r2SCAN+rVV10 predicts that the (411) surface of Zr3Ni3Sb4 [I-43d] (no spin) (remark: may be polar) has a specific surface energy of 1.67 J/m^2.

r2SCAN meta-GGA predicts that HfZr4C5 [I4/mmm] has an atomic volume of 13.0 Å³ per atom.

r2SCAN meta-GGA gives the strontium gallium oxide Sr3Ga2O6 [R-3m] an atomic volume of 16.2 Å³ per atom.

an optimally tuned hybrid (PBE-based, with a spin-orbit correction) predicts that the bismuth gallium oxide Bi3GaO6 [Cmc21] has a theoretical optimally tuned hybrid-functional separation between the lowest direct gap and the fundamental gap of 0.13 eV.

r2SCAN meta-GGA predicts that Sc4Sb3Se [Cmmm] has a ρ of 5.35 g/cc, a formation energy with respect to competing phases of 15 meV/atom, an energy of cohesion of 4.58 eV per atom and an electronic density of states at the Fermi level N(E_F) of 0.29 per eV per atom.

r2SCAN meta-GGA predicts that the (213) surface of Cu2BeGeS4 [I-4] (remark: may be polar) has a specific surface energy of 0.65 J/m^2.

r2SCAN meta-GGA predicts that B2 TiRu [Pm-3m] has a ρ of 8.58 g/cc, an energy of cohesion of 6.33 eV per atom and an electronic density of states at the Fermi level N(E_F) of 0.226 per eV per atom.

r2SCAN+rVV10 gives MnNi7 intermetallic [Fm-3m] a maximum local moment m_max of 3.48 μ_B, a saturation magnetization of 1.16 T, an abs((N_↑ − N_↓)/(N_↑ + N_↓)) at E_F of 67 % and an energy change from FM to the most stable non-FM ordering of 87 meV per magnetic atom.

r2SCAN meta-GGA predicts that a (001)-oriented surface of CaTa2Ru3 intermetallic [P4/mmm] (remark: on (001), C next to Ca, H to Ca and Ru) has a r2SCAN E_act for surface dissociation of CH4 (gas-phase initial state) of 0.848 eV, a dissociative chemisorption energy of CH4 with fragments on neighbouring sites at the r²SCAN level of -0.12 eV and a r2SCAN transition-state energy for CH4 dissociation of 0.85 eV.

r2SCAN meta-GGA predicts that the (131) surface of Hf3AsN [Cmcm] has a specific surface energy of 1.72 J/m^2.

r2SCAN meta-GGA predicts that Er5NiPb3 [P63/mcm] has a bulk modulus B_0 of 66 GPa.

r2SCAN meta-GGA gives the lithium zinc hafnium nitride LiZn4Hf4N8 [P3m1] (spin-restricted) a ρ of 9.18 g/cc, an energy of cohesion of 5.26 eV per atom and an electronic density of states at the Fermi level N(E_F) of 0.321 per eV per atom.

r2SCAN meta-GGA gives a (100)-oriented surface of Ag2SrSiS4 [I222] a specific surface energy of 0.36 J/m^2.

r2SCANh gives SnZn3Cd4Mg8S16 [I-4m2] an atomic volume of 23.2 Å³ per atom.

r2SCAN meta-GGA gives a (01-18)-oriented surface of Sc3MgAg4 intermetallic [R-3m] a specific surface energy of 1.17 J/m^2.

r2SCAN meta-GGA predicts that a neutral missing N atom in LaBN2 [P-1] (N-rich limit) has a formation energy of 3.53 eV.

r2SCAN meta-GGA predicts that the lithium silver fluoride LiAgF2 [R-3m] has a ρ of 5.36 g/cc, a formation energy with respect to competing phases of 28 meV/atom and an energy of cohesion of 3.69 eV per atom.

r2SCAN+rVV10 predicts that LaAsS [Pnma] has a bulk modulus B_0 of 75 GPa.

r2SCAN meta-GGA gives Zr2CuGa3 intermetallic [Cm] a bulk modulus B_0 of 128 GPa.

r2SCAN+rVV10 predicts that a neutral S vacancy in CdInAsS [R3m] has a vacancy-induced change in total magnetic moment of 0.00 μ_B.

r2SCAN meta-GGA gives Ni3O8 [R-3] a ρ of 5.02 g/cc, an energy of cohesion of 3.89 eV per atom and an electronic density of states at the Fermi level N(E_F) of 0.30 per eV per atom.

r2SCAN+rVV10 predicts that Ruddlesden–Popper Ti2Sr3O7 has a ρ of 5.09 g/cc, a formation energy with respect to competing phases of -2 meV/atom and an energy of cohesion of 6.43 eV per atom.

the study of a defect in HSE06 (with r2SCAN+rVV10's lattice and size correction) gives K on Pb's site in PbS [Cmcm] a donor level below the CBM (HSE06) of 1.42 eV, a defect acceptor ionization energy E_A − E_V calculated with HSE06 of 0.24 eV and a min(E_T − E_V, E_C − E_T) for the deepest defect level in HSE06 of 0.24 eV.

r2SCAN meta-GGA predicts that L21 AlZrPd2 has an atomic volume of 16.6 Å³ per atom.

DFT (PBEsol) predicts that TaMo5 [C2/m] has a bulk modulus B_0 of 270 GPa.

r2SCAN meta-GGA predicts that a (111)-oriented surface of lanthanum magnesium oxide La2MgO4 [Cmce] has a specific surface energy of 1.05 J/m^2.

r2SCAN+rVV10 gives the rubidium selenide Rb2Se3 [Cmc21] a ρ of 4.10 g/cc, a formation energy with respect to competing phases of -39 meV/atom and an energy of cohesion of 2.92 eV per atom.

r2SCAN meta-GGA gives PbSb2O6-type CaSb2O6 [P-31m] a ρ of 5.23 g/cc, a formation energy with respect to competing phases of -78 meV/atom and an energy of cohesion of 4.76 eV per atom.

RPBE gives a (001)-oriented surface of La9As5O5 [P4/n] a ΔE_N (RPBE) of -0.14 eV.

r2SCAN meta-GGA predicts that Y2Co2In intermetallic [Cmmm] has a ρ of 6.48 g/cc, a formation energy with respect to competing phases of 13 meV/atom, an energy of cohesion of 4.36 eV per atom and an electronic density of states at the Fermi level N(E_F) of 0.51 per eV per atom.

HSE06 hybrid DFT gives Sn7FeZn8Ag16Te8S24 [Cm] a theoretical electronic band gap of 0.00 eV.

DD-RSH-CAM with spin-orbit coupling predicts that CsCu3S2 [P-3m1] has a theoretical electronic band gap of 3.97 eV.